Computed values

Formula	Case	Method	Work function [eV]
A15 Nb3Sb	(221) slab	DFT-r2SCAN	3.82